DFT results

Ag2Si2O5 (space group P2, No. 3) was studied in DFT (r2SCAN), where its me* equals 0.57 m_e.

Within r²SCAN+D3(BJ), GeSiC2 (space group P-6m2, No. 187) (uniaxial strain ε = +1% along [0001]) is found to have a me* of 0.48 m_e.

Within DFT (PBEsol), MgZn3O4 (space group P3m1, No. 156) ((0001)-plane biaxial strain: +0.8%) is found to have a me* of 0.19 m_e.

In2PAs (space group P3m1, No. 156) was studied in r²SCAN+rVV10, where its me* equals 0.04 m_e.

Within WC, PbMgSSe (space group R3m) is found to have a me* of 0.52 m_e.

Within DFT (PBEsol), BaPbZr2O6 (space group P4/mmm, No. 123) is found to have a me* of 0.91 m_e.

Within DFT (PBEsol), NaAlTe2 (space group I4/mcm, No. 140) is found to have a me* of 0.28 m_e.

CsLiTaNbO6 (space group R3m, No. 160) was studied in DFT (PBEsol), where its me* equals 1.01 m_e.

Within DFT (PBE), CsLaMoO5 (space group P4/nmm, No. 129) (at 3 GPa) (remark: doubtful) is found to have a me* of 6.67 m_e.

Within DFT (PBE), LiNaIn2Se4 (space group I-4, No. 82) is found to have a me* of 0.21 m_e.

Mg5CdO6 (space group P2/m, No. 10) (with the lattice vectors of Mg5ZnO6) was studied in RPBE, where its me* equals 0.34 m_e.

CdZnS2 (space group P3m1, No. 156) ((0001)-plane biaxial strain: +3%) was studied in DFT (PBEsol), where its me* equals 0.14 m_e.

Al5PAs4 (space group Cm) was studied in DFT (r2SCAN) (remark: doubtful), where its me* equals 0.32 m_e.

Within DFT (PBEsol), SnHf2SiO8 (space group Imm2, No. 44) is found to have a me* of 0.38 m_e.

Cu2InAlO4 (space group C2/m, No. 12) ((010)-plane biaxial strain: -0.5%) was studied in DFT (PBEsol), where its me* equals 0.52 m_e.

Within vdW-DF-cx, Ga4TeSe3 (space group P3m1, No. 156) is found to have a me* of 0.08 m_e.